- non-crystalline In-Zn oxide of metal composition In:Zn = 1:5, O atom (neighbours Zn at 1.94 Å (which has 4 O), Zn at 2.02 Å (4 O), In at 2.11 Å (5 O), In at 2.31 Å (5 O); 2.4 Å from the defect) at an O vacancy (charge +2; the missing O was bonded to 2 In and 2 Zn; nearest metals Zn at 2.3 Å, Zn at 2.4 Å, In at 2.4 Å, In at 2.7 Å and Zn at 2.9 Å), 1 eV broadening, energy scale calibrated to ZnO's measured peak: r²SCAN with half a core hole (remark: not checked against measurements; a learned potential made the glass) σ_peak (O K-edge absorption, 1st of 4 peaks) 1.18 Mb, oxygen K-edge photoabsorption cross section at peak 2 of 4 1.06 Mb, O K-edge absorption cross section at the 3rd of 4 peaks 0.69 Mb, O K-edge NEXAFS peak height (absolute cross section, 4th of 4 peaks) 0.55 Mb
- amorphous Ga-Zn oxide (Ga:Zn = 1:5), O atom (neighbours Ga at 1.88 Å (which has 4 O), Zn at 1.99 Å (4 O), Zn at 2.00 Å (4 O), Zn at 2.08 Å (5 O)), defect-free, quenched sample 5, 1 eV broadening, energy scale calibrated to ZnO's measured peak: r²SCAN with a full core hole (remark: not checked against measurements; a learned potential made the glass) σ_peak (O K-edge absorption, 1st of 3 peaks) 1.25 Mb, oxygen K-edge photoabsorption cross section at peak 2 of 3 1.12 Mb, O K-edge absorption cross section at the 3rd of 3 peaks 0.46 Mb
- non-crystalline In-Zn oxide of metal composition In:Zn = 1:2, O atom (of a hydroxyl; neighbours Zn at 1.89 Å (which has 4 O), Zn at 1.94 Å (4 O), Zn at 2.05 Å (4 O); H at 1.060 Å; 1.06 Å from the defect) at interstitial H (charge +1; as a hydroxyl; nearest metals Zn at 2.4 Å, Zn at 2.4 Å, Zn at 2.5 Å, Zn at 2.6 Å and In at 2.6 Å), 1 eV broadening, energy scale calibrated to ZnO's measured peak: r²SCAN with a full core hole (remark: not checked against measurements; a learned potential made the glass) σ_peak (O K-edge absorption, 1st of 3 peaks) 1.07 Mb, oxygen K-edge photoabsorption cross section at peak 2 of 3 1.36 Mb, O K-edge absorption cross section at the 3rd of 3 peaks 0.50 Mb
- In-Ga-Zn oxide (amorphous, 1:4:1 metal atomic ratio), O atom (neighbours Zn at 1.89 Å (which has 4 O), In at 2.01 Å (5 O), In at 2.12 Å (6 O)), defect-free, quenched sample 5, 1 eV broadening, energy scale calibrated to ZnO's measured peak: r²SCAN with half a core hole (remark: not checked against measurements; a learned potential made the glass) σ_peak (O K-edge absorption, 1st of 4 peaks) 0.90 Mb, oxygen K-edge photoabsorption cross section at peak 2 of 4 1.04 Mb, O K-edge absorption cross section at the 3rd of 4 peaks 0.66 Mb, O K-edge NEXAFS peak height (absolute cross section, 4th of 4 peaks) 0.47 Mb
- In-Ga-Zn oxide (amorphous, 3:2:1 metal atomic ratio), O atom (neighbours In at 2.09 Å (which has 5 O), In at 2.09 Å (5 O), Zn at 2.17 Å (5 O), In at 2.39 Å (7 O)), defect-free, quenched sample 6, 1 eV broadening, energy scale calibrated to ZnO's measured peak: r²SCAN with half a core hole (remark: not checked against measurements; a learned potential made the glass) σ_peak (O K-edge absorption, 1st of 5 peaks) 1.12 Mb, oxygen K-edge photoabsorption cross section at peak 2 of 5 1.01 Mb, O K-edge absorption cross section at the 3rd of 5 peaks 0.62 Mb, O K-edge NEXAFS peak height (absolute cross section, 4th of 5 peaks) 0.63 Mb, O K-edge NEXAFS peak height (absolute cross section, 5th of 5 peaks) 0.52 Mb
- non-crystalline In-Ga oxide of metal composition In:Ga = 1:5, O atom (neighbours Ga at 1.84 Å (which has 4 O), Ga at 1.84 Å (4 O), Ga at 1.96 Å (5 O); 2.37 Å from the defect) at an O vacancy (charge +2; the missing O was bonded to 3 Ga; nearest metals Ga at 2.1 Å, Ga at 2.3 Å, Ga at 2.7 Å, Ga at 2.7 Å and Ga at 3.8 Å), 1 eV broadening, energy scale calibrated to ZnO's measured peak: LAK with a full core hole on r²SCAN geometries (remark: not checked against measurements; a learned potential made the glass) σ_peak (O K-edge absorption, 1st of 2 peaks) 1.26 Mb, oxygen K-edge photoabsorption cross section at peak 2 of 2 0.63 Mb
- non-crystalline Ga-Zn oxide of metal composition Ga:Zn = 1:1, O atom (neighbours Ga at 1.81 Å (which has 4 O), Zn at 1.88 Å (4 O), Zn at 1.96 Å (4 O)), defect-free, quenched sample 5, 1 eV broadening, energy scale calibrated to ZnO's measured peak: r²SCAN with half a core hole (remark: not checked against measurements; a learned potential made the glass) O K-edge XANES peak cross-section (only peak) 1.40 Mb
- non-crystalline Ga-Zn oxide of metal composition Ga:Zn = 1:2, O atom (neighbours Ga at 1.78 Å (which has 4 O), Ga at 1.80 Å (4 O), Zn at 2.44 Å (5 O)), defect-free, quenched sample 7, rearranged to a lower form, 1 eV broadening, energy scale calibrated to ZnO's measured peak: r²SCAN with a full core hole (remark: not checked against measurements; a learned potential made the glass) σ_peak (O K-edge absorption, 1st of 3 peaks) 0.86 Mb, oxygen K-edge photoabsorption cross section at peak 2 of 3 0.86 Mb, O K-edge absorption cross section at the 3rd of 3 peaks 0.60 Mb
- amorphous In-Ga-Zn oxide (In:Ga:Zn = 2:1:1), O atom (neighbours Ga at 1.83 Å (which has 4 O), Zn at 2.05 Å (4 O), In at 2.10 Å (6 O), Ga at 2.25 Å (5 O)), defect-free, quenched sample 6, 1 eV broadening, energy scale calibrated to ZnO's measured peak: r²SCAN with half a core hole (remark: not checked against measurements; a learned potential made the glass) σ_peak (O K-edge absorption, 1st of 2 peaks) 1.08 Mb, oxygen K-edge photoabsorption cross section at peak 2 of 2 1.25 Mb
- a-InGaZnO4 (cooling rate 3 K/ps), O atom (neighbours Ga at 1.91 Å (which has 5 O), In at 2.09 Å (6 O), Zn at 2.09 Å (5 O), In at 2.29 Å (6 O)), defect-free, quenched sample 5, 1 eV broadening, energy scale calibrated to ZnO's measured peak: r²SCAN with half a core hole (remark: not checked against measurements; a learned potential made the glass) σ_peak (O K-edge absorption, 1st of 3 peaks) 1.04 Mb, oxygen K-edge photoabsorption cross section at peak 2 of 3 1.06 Mb, O K-edge absorption cross section at the 3rd of 3 peaks 0.95 Mb
- In-Ga-Zn oxide (amorphous, 2:2:1 metal atomic ratio), O atom (neighbours Zn at 1.93 Å (which has 5 O), In at 2.13 Å (5 O), In at 2.23 Å (6 O), In at 2.61 Å (6 O)), defect-free, quenched sample 8, 1 eV broadening, energy scale calibrated to ZnO's measured peak: r²SCAN with a full core hole (remark: not checked against measurements; a learned potential made the glass) σ_peak (O K-edge absorption, 1st of 5 peaks) 0.84 Mb, oxygen K-edge photoabsorption cross section at peak 2 of 5 0.80 Mb, O K-edge absorption cross section at the 3rd of 5 peaks 0.74 Mb, O K-edge NEXAFS peak height (absolute cross section, 4th of 5 peaks) 0.52 Mb, O K-edge NEXAFS peak height (absolute cross section, 5th of 5 peaks) 0.41 Mb
- In-Ga-Zn oxide (amorphous, 3:1:1 metal atomic ratio), O atom (neighbours Zn at 1.93 Å (which has 4 O), In at 2.08 Å (5 O), In at 2.09 Å (5 O)), defect-free, quenched sample 8, 1 eV broadening, energy scale calibrated to ZnO's measured peak: r²SCAN with a full core hole (remark: not checked against measurements; a learned potential made the glass) σ_peak (O K-edge absorption, 1st of 4 peaks) 1.08 Mb, oxygen K-edge photoabsorption cross section at peak 2 of 4 0.45 Mb, O K-edge absorption cross section at the 3rd of 4 peaks 0.65 Mb, O K-edge NEXAFS peak height (absolute cross section, 4th of 4 peaks) 0.44 Mb